According to HISS, monoclinic Pb₅HgTe₆(010) surface in C2/m (t_film = 6.8 Å) has an EA of 4.34 eV.
According to GGA-PBEsol, trirutile ZnTa₂O₆(001) surface (t_film = 13.7 Å) has an EA of 4.76 eV.
According to HISS, monoclinic Bi₃AsS₃(010) surface in P2₁/m (t_film = 4.1 Å) has an EA of 4.17 eV.
According to r²SCAN, the (10-10) surface of β-SrCN2 in R-3m (6.8 Å film) has an EA of 2.84 eV.
According to HISS, monoclinic Sr₂AlGeP(010) surface in P2₁/m (t_film = 8.5 Å) has an EA of 2.35 eV.
According to r²SCAN+rVV10, monoclinic ZnWO₄(001) surface in P2₁/c (t_film = 7.7 Å) has an EA of 4.93 eV.
According to LDA, the (010) surface of HgZnS2 in Pna21 (4.0 Å film) has an EA of 4.05 eV.
According to HSE12s, the (110) surface of Cs2ThH2S4 in P-1 (6.5 Å film) has an EA of 1.87 eV.
According to HSE, scheelite-type KTcO₄(001) surface in I4₁/a (t_film = 6.3 Å) has an EA of 3.80 eV.
At the WC level, the (100) surface of Tl2HgSiSe4 in I-42m (11.9 Å film) shows an EA of 4.45 eV.
At the r²SCAN+SOC level, orthorhombic SrAuP(100) surface in Immm (t_film = 4.3 Å) shows an EA of 3.07 eV.
According to r²SCAN, trigonal LiLuSTe(112̄0) surface in P3m1 (t_film = 8.2 Å) has an EA of 2.86 eV.
In the lab, CdS (P63mc) shows an electron affinity of 4.5 eV (approximate value). According to BEEF-vdW, the (001) surface of CdS in P42/mnm (10.4 Å film) has an EA of 4.55 eV.
At the GAM level, monoclinic Ga₂Ti₂O₇(010) surface in P2₁/c (t_film = 4.9 Å) shows an EA of 4.18 eV.
At the HISS level, orthorhombic Ag₂Se(100) surface in Pnma (t_film = 10.5 Å) (remark: doubtful: the cells may differ in a second way, such as a distortion that only some of them made, so their differences needn't come from the stated change) shows an EA of 4.69 eV.
At the r²SCAN level, rhombohedral ZnPbF₆(101̄0) surface in R3̄ (t_film = 7.6 Å) shows an EA of 7.60 eV.
According to HSE, monoclinic LiBaGaP₂(100) surface in C2/m (t_film = 5.4 Å) has an EA of 2.46 eV.
At the TASK level, a freestanding sheet of rhombohedral SbSeCl in R3̄m (5-layer) (remark: doubtful) shows an EA of 4.74 eV.
According to HSE06+D3(BJ), a freestanding sheet of monoclinic TaMo₃ReS₁₀ in Cm (1 layer thick) has an EA of 4.58 eV.
According to LDA, tetragonal Mg₂AuGaSe₄(100) surface in I4̄2m (t_film = 5.9 Å) has an EA of 4.42 eV.
According to r²SCAN, monoclinic Cd₂OS(010) surface in Cm (t_film = 3.9 Å) has an EA of 4.03 eV.
At the r²SCAN+SOC level, trigonal Ga₃BN₂P₂(112̄0) surface in P3m1 (t_film = 6.7 Å) shows an EA of 3.93 eV.
According to GGA-PBEsol, a thin film exposing the (101) face of Ca₃W₂N₆ (with a thickness of about 8 Å, orientation given in the ordered crystal's own axes) has an EA of 3.43 eV.
At the HSE level, monoclinic VTaO₄(010) surface in P2₁/c (t_film = 4.7 Å) shows an EA of 4.07 eV.
According to r²SCAN, orthorhombic Ga₅PAs₃Sb(010) surface in Imm2 (t_film = 4.0 Å) has an EA of 3.74 eV.
At the HSE level, rhombohedral Al₅PSb₄(112̄0) surface in R3m (t_film = 8.5 Å) shows an EA of 4.02 eV.
At the HSE level, a thin film exposing the (010) face of Fe₂PVO₇ (~8 Å thick ({11-20} of the parent hexagonal lattice), outermost O replaced by S) shows an EA of 4.83 eV.
According to HISS, rhombohedral GaAlBi₂(112̄0) surface in R3m (t_film = 6.7 Å) (remark: doubtful) has an EA of 4.36 eV.
At the GGA-PBEsol level, orthorhombic PbCd₃Se₂Te₂(010) surface in Amm2 (t_film = 15.1 Å) shows an EA of 3.81 eV.
At the r²SCAN level, the (010) surface of HgGeSe in P21/m (5.9 Å film) shows an EA of 4.10 eV.
At the r²SCAN level, the (100) surface of Li2BaSiTe4 in I-42m (15.0 Å film) shows an EA of 4.24 eV.
At the rMS-RPBEl level, tetragonal CdZn₂STe₂(100) surface in I4̄m2 (t_film = 4.2 Å) shows an EA of 3.21 eV.